DFT results

compound & space group & case & method & remark & result \\
\hline
beta-gallium oxide & C2/m & Zn$_{\mathrm{Ga}}$-F$_{\mathrm{O}}$ complex, charge +1, spin 1/2, on the Ga site with 4 O at a mean 1.84 Å and the O site with 3 Ga at a mean 1.91 Å, about C1 symmetry, nucleus: Zn with 3 O at 1.86 to 1.96 Å and 1 F at 2.02 Å, part of the defect, 1.96 Å from the atom with the most spin & r²SCAN on HSE06 geometries & the sign means little, as η is near 1 & quadrupole coupling eQVzz/h of ⁶⁷Zn 31.3 MHz \\
amorphous phase of In-Ga-Zn-O with 3:2:1 cation stoichiometry & - & O atom (bonded to 3 In and 1 Ga at 2.11 to 2.22 Å), defect-free, melt-quenched sample 3 & r2SCAN meta-GGA & such values missed their lab check; a learned potential made the glass & quadrupole coupling C_Q of ¹⁷O 2.06 MHz; field-gradient asymmetry η 0.12 \\
α-Al2O3 & R-3c & Cd on Al's site, charge 0, spin 1/2, about C1 symmetry, nucleus: O with 3 Al at 1.83 to 1.97 Å and 1 Cd at 2.03 Å, 4.11 Å from the atom with the most spin & HSE06 hybrid DFT & - & net p spin on the atom (in its PAW sphere) 0.197 electrons \\
m-zirconia & - & Ga$_{\mathrm{Zr}}$-C$_{\mathrm{O}}$ complex, charge +3, at a 3-fold site of O, C1 symmetry, local vibrational mode: the highest of 3, an asymmetric O-C-O stretch & r2SCAN meta-GGA & its lab check passed, but had no case like this & isotope shift of the harmonic wavenumber (¹³C in place of ¹²C at the defect's C) -38.1 cm-1 \\
Ga-site vacancy with H added, near the interface of Al$_{2}$O$_{3}$ on In$_{0.5}$Ga$_{0.5}$As(001) terminated by As & - & 5.4 Å beneath the top (001) surface of In$_{0.5}$Ga$_{0.5}$As, As-terminated, in contact with Al$_{2}$O$_{3}$, interface 1 & r2SCAN meta-GGA & one site in one model; the defect moves or rebonds away from this site; includes a wider rearrangement of the stack; not checked against measurements & binding energy (positive if bound) relative to a free H atom (charge +2 before and after) 2.44 eV; binding energy (positive if bound) relative to a free H atom (charge +1 before and after) 2.01 eV; binding energy (positive if bound) relative to a free H atom (charge 0 before and after) 2.62 eV \\
amorphous TiSi2O6 & - & one H2O molecule, at one cell's bottleneck, in a ring of 5 Ti, 7 Si and 12 O atoms, centred 1.82 Å from the nearest atom of the undisturbed glass, closest contact H to O 2.02 Å, at the transition state & r²SCAN+rVV10 & a learned potential made the glass; one of the path's saddles is unconfirmed, so the barrier may be too low; a lower path may be missing & harmonic wavenumber of the guest with the glass held still (7th highest mode) 230 cm-1; harmonic wavenumber of the guest with the glass held still (8th highest mode) 210 cm-1 \\
reaction of adsorbed C$_{6}$H$_{6}$ with adsorbed O to form adsorbed cyclic CCHCHCHCHCH and adsorbed OH on Rh(100) & - & - & rev-vdW-DF2 & - & C-H distance in the transition state (breaking bond) 1.62 Å; H-O distance in the transition state (forming bond) 1.08 Å; magnitude of the transition state's imaginary frequency (rigid slab) 247 cm-1; net Bader charge on the adsorbate in the transition state -0.80 e; zero-point correction to the forward barrier -0.10 eV \\
hydroxylated rutile SnO$_{2}$(110) with 4.7 terminal and 4.7 bridging OH per nm² & - & F atom (in C2F3O2; bonded to C; one of 3 alike) of the adsorbed product of the step OH* + CF3COOH → O2CCF3* + H2O, at a coverage of 0.78/nm² & PBEsol ΔSCF on r²SCAN+rVV10 geometries & its lab check passed, but had no case like this; the product may have lower forms & core-level F 1s binding energy (from the vacuum level of the adsorbate-free surface, calibrated to one measured line) 692.92 eV \\